Q: What does AM05 give for a Pd-for-Sn substitution in A15 V₃Sn in Pm-3n, No. 223 (sublattice concentration 1/8)?
A: The density of states within about 0.4 eV of the Fermi level is 1.318 states/eV per atom.

Q: What does r2SCAN+SOC give for Ti₄Mo₃ in C2/m, No. 12?
A: The density of states within about 0.4 eV of the Fermi level is 1.393 states/eV per atom.

Task: estimate the MS-PBEl result for Nb₂MnRu₃ in P4/mmm, No. 123.
Answer: density of states within about 0.4 eV of the Fermi level 0.619 states/eV per atom, spin polarisation near the Fermi level 9.61 % and largest spin moment on one atom 3.822 μB

Task: estimate the HISS result for zirconium disilicide in C2/c, No. 15.
Answer: density of states within about 0.4 eV of the Fermi level 0.209 states/eV per atom